r2SCAN meta-GGA run on In6Al2N5P3 (Cm, #8), neutral phosphorus vacancy (V_P) (site 2 of 3), 32-atom cell, from the pure elements finished: formation energy = 1.42 eV
DFT (PBEsol) run on H2Ti6O13 (C2/m, #12), neutral hydrogen vacancy (V_H), 42-atom cell, from the pure elements finished: formation energy = 3.23 eV
SevenNet-0 (machine-learned potential) run on Sr3PtSn3 (P-1, #2), neutral nitrogen at an interstitial site (N_i), 28-atom cell, from the pure elements finished: formation energy = 0.13 eV
r2SCAN meta-GGA run on zinc-blende BePo (F-43m), neutral Po-on-Be antisite, 32-atom cell, Po-rich finished: formation energy = 3.47 eV
r2SCAN+SOC run on Pd4Sn (Fdd2, #43), neutral palladium-on-tin antisite (Pd_Sn), 30-atom cell, Pd-rich (remark: doubtful: it includes the strain energy of another functional's geometry) finished: formation energy = 0.04 eV
optB88-vdW run on CaO4Cl2, neutral calcium vacancy (V_Ca) in a sheet, 28-atom cell, from the pure elements finished: formation energy = 9.48 eV
r2SCAN meta-GGA run on Ca6Zn5Sn (Immm, #71), neutral calcium vacancy (V_Ca) (next to 6 Ca, 2 Sn and 6 Zn), 24-atom cell, from the pure elements finished: formation energy = 1.53 eV
vdW-DF-cx run on Li2MgRuO4 (P2/m, #10), neutral lithium self-interstitial (Li_i), 32-atom cell, from the pure elements (remark: doubtful: it includes the strain energy of another functional's geometry) finished: formation energy = -0.62 eV
HSE06 hybrid DFT run on BaOs4Sb12 skutterudite, neutral antimony vacancy (V_Sb), 34-atom cell, from the pure elements (remark: doubtful: it includes the strain energy of another functional's geometry) finished: formation energy = 2.56 eV
DFT-LDA run on ordered GaTe0.5Se0.5, neutral gallium-on-tellurium antisite (Ga_Te) in a sheet, 32-atom cell, from the pure elements (remark: doubtful: it includes the strain energy of another functional's geometry) finished: formation energy = 2.27 eV
DFT-LDA run on In6AlP6Sb (R3m, #160), neutral aluminum-on-phosphorus antisite (Al_P) (site 5 of 6), 42-atom cell, from the pure elements (remark: doubtful: it includes the strain energy of another functional's geometry) finished: formation energy = 2.26 eV
MACE-MPA-0 (machine-learned potential) run on WMoSe4 (R3m), neutral Mo-on-Se antisite (site 4 of 4), 24-atom cell, from the pure elements (remark: doubtful: it includes the strain energy of another functional's geometry) finished: formation energy = 4.20 eV
DFT (PBEsol) run on RhNi (I41/amd, #141), neutral nickel vacancy (V_Ni), 36-atom cell, Rh-rich finished: formation energy = 1.62 eV
r2SCAN-L run on Ga6AlAs4Sb3 (Cm, #8), neutral arsenic vacancy (V_As) (site 3 of 4), 42-atom cell, from the pure elements (remark: doubtful: it includes the strain energy of another functional's geometry) finished: formation energy = 3.25 eV
r2SCAN meta-GGA run on NbW3Se4Te4 (P3m1, #156), neutral tellurium vacancy (V_Te) (site 3 of 4), 36-atom cell, from the pure elements (remark: doubtful: it includes the strain energy of another functional's geometry) finished: formation energy = 1.56 eV
HSE06 hybrid DFT run on Co4ZnGa3 (P4/mmm, #123), neutral zinc vacancy (V_Zn), 32-atom cell, from the pure elements (remark: doubtful: it includes the strain energy of another functional's geometry) finished: formation energy = 2.82 eV
OFR2 run on BaLaAl2Ge2 (P-3m1), neutral La vacancy, 54-atom cell, from the pure elements (remark: doubtful: it includes the strain energy of another functional's geometry) finished: formation energy = 3.60 eV
DFT (PBEsol) run on Sr2CuP2O8 (C2/m, #12), neutral oxygen self-interstitial (O_i), 26-atom cell, from the pure elements (remark: not the ground state) finished: formation energy = 1.65 eV
BEEF-vdW run on LaPt5Sb (P-1), neutral Sb-on-Pt antisite (site 1 of 5), 42-atom cell, from the pure elements (remark: doubtful: it includes the strain energy of another functional's geometry) finished: formation energy = 0.43 eV
HSE06 hybrid DFT run on MgTi2Rh3 (P4/mmm), neutral Rh-on-Ti antisite, 24-atom cell, from the pure elements (remark: doubtful: it includes the strain energy of another functional's geometry) finished: formation energy = 1.52 eV
r2SCAN+D3(BJ)-ATM run on YPt4GaAl2 (R-3m), neutral Al-on-Ga antisite, 32-atom cell, from the pure elements (remark: doubtful: it includes the strain energy of another functional's geometry) finished: formation energy = -1.01 eV
BEEF-vdW run on WB4 (P63/mmc), neutral B interstitial, 40-atom cell, W-rich (remark: doubtful: it includes the strain energy of another functional's geometry) finished: formation energy = 4.07 eV
r2SCAN-L run on zinc blende ZnPo, neutral fluorine at an interstitial site (F_i), 32-atom cell, Zn-rich (remark: doubtful: it includes the strain energy of another functional's geometry) finished: formation energy = -2.14 eV
DFT-LDA run on NiCu3 (C2/m), neutral Cu vacancy (site 2 of 3), 32-atom cell, Ni-rich (remark: doubtful: it includes the strain energy of another functional's geometry) finished: formation energy = 1.70 eV